A15 Nb3Si [No. 223], palladium at the silicon position, 1 out of 8 / rVV10 (remark: doubtful: it includes the strain energy of another functional's geometry) / energy of substitution 0.57 eV
VCrRuGa [F-43m], (110) surface, 6.3 Å film / r2SCAN (remark: doubtful) / WF 4.63 eV
SrPbSe2 [No. 166] / SCAN0 / calculated maximum gap around the Fermi energy 2.974 eV / calculated energy of the lowest unoccupied state relative to the highest occupied state 2.974 eV
Cs2PoCl2Br4 [No. 139] / HSE06 / calculated maximum gap around the Fermi energy 3.579 eV / calculated energy of the lowest unoccupied state relative to the highest occupied state 3.579 eV
NbSn2PtSe8 [No. 10] / SCAN (remark: doubtful: it includes the strain energy of another functional's geometry) / E_f -0.46 eV atom⁻¹
La3Cu4Zn7 [No. 12], neutral copper vacancy (9-fold site), 28-atom cell, chemical potentials of the pure elements / r²SCAN+SOC (remark: doubtful: it includes the strain energy of another functional's geometry) / defect formation enthalpy ΔH_f 0.62 eV
ZrSeHI [No. 160], two-dimensional structure, 2-layer stack / HLE16 / calculated direct gap E_g,dir 0.406 eV
VNi3 [No. 194] / LDA / density of states within about 0.4 eV of the Fermi energy 0.914 states/eV per atom
AgCuFe2O4 [No. 187], cadmium at the silver position, 1 out of 4 / r²SCAN+rVV10 / total magnetization of the cell 39 μB / largest atomic spin magnetic moment 4.035 μB
K3H2F [Immm], (100) surface, 5.8 Å film / PBEsol / surface energy 0.37 J/m^2
Cd2GeSe4 [No. 82], neutral cadmium interstitial, 35-atom cell, chemical potentials of the pure elements / LDA (remark: doubtful: it includes the strain energy of another functional's geometry) / defect formation enthalpy ΔH_f 0.77 eV
half-Heusler NaCdAs, (110) slab, 18.4 Å slab / r2SCAN / mean nearest-neighbour (NN) spacing 2.796 Å / film thickness t from the outermost nuclear positions 16.97 Å / smallest interatomic separation 2.680 Å
AgInS2 [No. 33], (100) slab, 14.0 Å slab / PBEsol / surface energy 0.40 J/m^2
Si5C7 [No. 25] / r2SCAN / density of states within about 0.4 eV of the Fermi energy 0.109 states/eV per atom
Yb2CdS4 [No. 141] / r2SCAN / lattice parameter a 7.866 Å / unit-cell parameter c 11.11 Å
V2MoO6 [No. 136], (100) slab, 7.0 Å slab / PBEsol / density of states within about 0.2 eV of the Fermi energy 0.476 states/eV per atom / spin polarization ratio near the Fermi energy 33.90 % / largest atomic spin magnetic moment 1.007 μB
HfZrCoSi2 [No. 119] / r2SCAN / incompressibility 142 GPa
Ca6PdSb2 [No. 189], tin at the antimony position, dopant: Sn, 25% / LDA / density of states within about 0.4 eV of the Fermi energy 0.660 states/eV per atom
CaInGaF6 [No. 149] / BLYP (remark: doubtful: it includes the strain energy of another functional's geometry) / E_f -3.01 eV atom⁻¹
ThCu2P2 [P-3m1] / PBEsol / E_f -0.80 eV atom⁻¹
NiZnAs [No. 129] / OFR2 (remark: doubtful: it includes the strain energy of another functional's geometry) / E_f -0.24 eV atom⁻¹
Ga6Al2N3As5 [P1], neutral N vacancy (site 1 of 3), 32-atom cell / PBEsol / calculated energy of the lowest unoccupied state relative to the highest occupied state 0.000 eV
CrZn4Ir4 [No. 8] / MGGAC / magnetic moment per atom 0.23 μB/atom
FrYO2 [No. 194], neutral francium vacancy, 32 atoms per supercell / RS-DDH (remark: doubtful) / total magnetization of the cell 0.500 μB / largest atomic spin magnetic moment 0.047 μB